Calculated properties

crystal; space group; case; method; remark; result
gaseous MoOI2⁻; -; anion of: diiodooxomolybdenum; ωB97M-V//ωB97X-D3(BJ); -; multiplicity of the electronic ground state 2
the reaction AlH2(acac)* → AlH(acac)* + H* on Al/Co-terminated CoAl(110); -; acac: acetylacetonate; optB88-vdW//rev-vdW-DF2; the same calculation in rev-vdW-DF2 missed its lab check; "forward activation barrier from the adsorbed reactant 0.03 eV; transition-state level on the energy profile, with the gas-phase reactant as zero -3.34 eV"
pristine C54-TiSi2(001); -; bis(dimethylamino)dimethylsilane adsorbed, 1.57 nm² of surface per supercell; transition-state theory on r2SCAN+rVV10; "not checked against measurements; the slab has a lower form"; "Arrhenius activation energy for molecular desorption (250 °C) 1.18 eV; log10 of the prefactor of molecular desorption in s⁻¹ at 250 °C 19.5; log10 of the first-order rate constant for molecular desorption in s⁻¹ at 150 °C 5.5; log10 of the first-order rate constant for molecular desorption in s⁻¹ at 250 °C 8.2; log10 of the first-order rate constant for molecular desorption in s⁻¹ at 350 °C 10.0; log10 of the first-order rate constant for molecular desorption in s⁻¹ at 450 °C 11.3"
Pca2_1 HfO2 (111) slab in vacuum (4 cation layers); -; c as the polar axis, unpassivated; r2SCAN+rVV10; not checked against measurements; "mean d(M–O_2c) at the P⁺ surface 2.05 angstrom; average q_Bader of O bound to 2 cations (P+ face) -1.31 e; mean d(M–O_3c) at the P⁺ surface 2.14 angstrom; average q_Bader of O bound to 3 cations (P+ face) -1.34 e; mean d(M–O_4c) at the P⁺ surface 2.17 angstrom; average q_Bader of O bound to 4 cations (P+ face) -1.34 e"
the gas-phase dissociative electron attachment e⁻ + AsPhCl2 → AsCl2⁻ + Ph; -; -; PBE0-D3(BJ)//ωB97X-D3(BJ); "not checked against measurements; a ground state's spin is unsure"; minimum energy thermochemically required for the reaction at 0 K 1.36 eV
reaction IrOF(g) → IrO(g) + F(g); -; -; ωB97M-V//ωB97X-D3(BJ); "not checked against measurements; unsure, as CCSD(T) disagrees; a ground state's spin is unsure"; bond dissociation energy (BDE) at 0 K 5.13 eV
MgAl2O4 in non-crystalline form; -; reaction Mg-O + H2O → Mg-OH + H-O of one molecule with one Mg-O bond, one site picked for a low TS, d(Mg–O) = 2.27 Å, CN(attacked Mg) = 5 O, CN(leaving O) = 2 Al + 2 Mg, angles to the bond at O = 86°, 89°, 127°; r2SCAN on r2SCAN+rVV10 geometries; "barely checked against measurements; a learned potential made the glass; other bonds change too; probably about 0.2 eV too low, to judge by coupled cluster on molecules; the search is unsure in glasses with a metal; next to no barrier is left with zero-point energy"; ΔE‡ relative to the molecule's lowest minimum beside the bond 0.02 eV
aqueous cleavage of the Sn-O bond of Sn(CH3)(OH)2-OSn(OH)2CH3 (a cluster model of a tin-oxo resist) by H2PO4⁻; -; 3 extra explicit H2O, [etchant] = 1 M, incoming ligand coordinates to the metal first; ωB97M-V/SMD//B3LYP-D4; "this method missed its lab check; includes the metal's uptake of water; the metal may hold too few waters; forms with a further bridge, which can be much lower, were left out"; "electronic energy ΔE of the prereaction complex referenced to the free reactants -85.0 kJ/mol; electronic energy change from the separated reactants to the first intermediate (metal bearing a new group other than water, bond still intact) -120.3 kJ/mol; second-step (H transfer) transition-state electronic energy relative to the reactants at infinite separation -101.2 kJ/mol; electronic energy, with respect to the isolated reactants, of the second intermediate with the bond unbroken and a new group other than H2O bound to the metal centre -106.0 kJ/mol; third-step (Sn–O bond scission) transition-state electronic energy relative to the reactants at infinite separation -76.0 kJ/mol; relative electronic energy of the product complex (separated reactants set to zero) -80.2 kJ/mol"
beta-Si3N4; P63/m; C on Si's site next to interstitial H, charge +1, C1 symmetry, local vibrational mode: the highest of 5, mainly a stretch of N-H; PBEsol at r2SCAN's lattice; -; ω_harm 3346 1/cm
Si(100)-(2×1):OH,H (one pair per dimer, OH confined to one side of the dimer row); -; reaction OH* + BuSH → SBu* + H2O (BuSH = butanethiol), 1.18 nm² of surface per supercell; rev-vdW-DF2//r2SCAN+rVV10; not checked against measurements; "final-state energy with products adsorbed, relative to reactants at infinite separation -0.62 eV; E(separated products) − E(separated reactants) -0.14 eV; overall reaction energy, separated reactants to separated products (annealed surface) -0.25 eV; gaseous product desorption energy 0.48 eV"
superlattice of alternating (001) layers of perovskite SrTiO3 and BaTiO3; -; 2 and 2 cation planes in turn, stress-free, space group Cm, pseudocubic axes a ≤ b; PBEsol; "the same calculation in PBEsol on the r2SCAN+rVV10 structure missed its lab check; its symmetry isn't settled"; "optical relative permittivity parallel to a 6.09; ion-clamped dielectric constant along b 6.09; high-frequency dielectric constant along c 6.03"
WOI2 adsorbed on Si-terminated tetragonal WSi2(112); -; -; rev-vdW-DF2; "the surface itself rearranges; some starts fell apart, so it may be short-lived"; W-O bond length of the adsorbed species 2.19 angstrom
[Bi(H2O)8]3+ + Cl- = [BiCl(H2O)7]2+ + H2O (aqueous); -; -; PBE0-D3(BJ)/SMD//B3LYP-D4 with no outer waters; "the same calculation in ωB97M-V/SMD missed its lab check; the method's mean absolute error on like measurements is 8.8 log units"; log10 of the complex formation constant at 25 °C 13.0
reaction C2HF(g) + e⁻ → CF(g) + CH⁺(g) + 2e⁻; -; parent molecule: fluoroacetylene; ωB97M-V//ωB97X-D3(BJ); -; minimum energy thermochemically required for the reaction at 0 K 18.12 eV
gas-phase dissociative ionization e⁻ + SiH2(thf) → SiH(thf) + H⁺ + 2 e⁻; -; thf: tetrahydrofuran; CCSD(T)//ωB97X-D3(BJ); not checked against measurements; minimum energy thermochemically required for the reaction at 0 K 16.91 eV
4H-CSi; -; B_C, 4H polytype, charge 0, spin 1/2, on the quasi-cubic site of C, about C1 symmetry, nucleus: Si with 3 C at 1.89 to 1.90 Å and 1 B at 1.92 Å, 1.92 Å from the atom with the most spin, mean of 2 alike; HSE06; -; "∫(ρ↑ − ρ↓) dV over the atom's Voronoi cell 0.002 electrons; s-orbital spin population in the atom's PAW sphere -0.002 electrons; local p-channel spin population (PAW-sphere projection) -0.005 electrons; d-projected spin magnetization within the atom's PAW sphere 0.006 electrons"
a-InGaZnO4 model prepared by cooling at 270 K/ps; -; "In atom (neighbours O at 2.17, 2.17, 2.17, 2.26, 2.28 and 2.32 Å; nearest metal Zn at 3.19 Å), quenched, defect-free, sample ID 8"; r²SCAN; "not checked against measurements; a learned potential made the glass"; initial-state In 1s core-level shift (CLS) from the mean In binding energy in the defect-free film -0.01 eV
aqueous cleavage of the Si-Si bond of Si(OSiH3)2(SiH3)-SiH3 (a cluster model of silicon under its native oxide) by water; -; pure water, 3 explicit water molecules added, direct reaction, no adduct formed; LC-ωPBE-D3(BJ)/SMD//B3LYP-D4; this method missed its lab check; "Gibbs free energy of the reactant complex relative to the separated reactants at 25 °C 26.7 kJ/mol; free-energy barrier from the infinitely separated reactants to the first TS at 25 °C (Si–O bond formation, Si–Si bond rupture and H transfer) 99.9 kJ/mol; Gibbs energy with respect to the infinitely separated reactants of the intermediate with the bond cleaved and a new group attached to the centre at 25 °C 84.5 kJ/mol; ΔG(separated reactants → TS2) at 25 °C with 3 H transfers in TS2 83.6 kJ/mol; relative Gibbs energy of the post-reaction complex (25 °C, separated reactants as zero) -90.4 kJ/mol"
N(CH3)2-covered Mo(110); -; slab area 1.12 × 10⁻¹⁴ cm² per cell; RPBE//rev-vdW-DF2; -; "average formation energy per adsorbate at a coverage of 0.9 nm⁻², relative to gas-phase CH4, NH3 and H2 1.81 eV; average formation energy per adsorbate at a coverage of 1.8 nm⁻², relative to gas-phase CH4, NH3 and H2 1.83 eV; average formation energy per adsorbate at a coverage of 2.7 nm⁻², relative to gas-phase CH4, NH3 and H2 1.89 eV; average formation energy per adsorbate at a coverage of 3.6 nm⁻², relative to gas-phase CH4, NH3 and H2 1.91 eV; average formation energy per adsorbate at a coverage of 4.5 nm⁻², relative to gas-phase CH4, NH3 and H2 2.23 eV; average formation energy per adsorbate at a coverage of 5.3 nm⁻², relative to gas-phase CH4, NH3 and H2 2.46 eV"
AgLuSi; #189; after r2SCAN structural relaxation; r²SCAN; -; Fermi velocity averaged over the Fermi surface 3.88 ×10⁵ m/s
Ag; #225; O_i, lowest-energy site, O coordinated by 6 Ag; r²SCAN; -; "energy quantum of the softest of the three localised oxygen vibrations with the host held fixed 41 meV; intermediate ħω of the three localized O modes in a rigid host lattice 41 meV; ħω_max of the three O modes (fixed host) 41 meV"
wurtzite AlN co-doped with Mg (4.17% of cation sites) and Ta (2.08% of cation sites); -; unstressed, one Al45Mg2TaN48 SQS, uniform polarity inversion across the flat-layer hexagonal state; HSE06 on r2SCAN+rVV10 geometries; -; calculated Eg (at the transition state) 3.3 eV
elementary step Ti(NH2)F3* → TiF3* + NH2* on TiN(100) with mixed N/Ti termination; -; -; optB88-vdW//rev-vdW-DF2; this method puts whole depositions too far uphill; reaction energy for separately adsorbed reactants and products 1.77 eV
decomposition of adsorbed Ru(tmm)(CO)2 to adsorbed Ru(CO)2 and adsorbed trimethylenemethane on Ru(10-15); -; tmm: trimethylenemethane; rev-vdW-DF2; the saddle is mainly another motion than the bond's breaking; "r(Ru···C) of the scissile bond in the transition structure 2.97 angstrom; TS imaginary mode frequency with a frozen slab (absolute value) 116 1/cm; net adsorbate charge at the transition state from Bader analysis -1.14 e; zero-point energy correction to the forward activation energy -0.02 eV"